DFT results

We ran LDA on Ti$_{3}$RhCo$_{4}$Ir$_{4}$ intermetallic in P2/m (remark: doubtful: it includes the strain energy of another functional's geometry) and found that its ΔE$_{mix}$ vs. P2/m Ti$_{3}$RhCo$_{8}$ and P2/m Ti$_{3}$RhIr$_{8}$ is 12.90 meV per atom.